We ran HSE06+D3 on CsCl-type cesium bromide (Pm-3m) and found that its static dielectric constant ε0 is 6.8. When CsBr (Pm-3m) is measured, the static permittivity is 6.66 (CsCl type).
We ran r2SCANh on RuIn3 (P42/mnm) (on the r2SCAN structure) and found that its theoretical band-gap energy is 0.74 eV.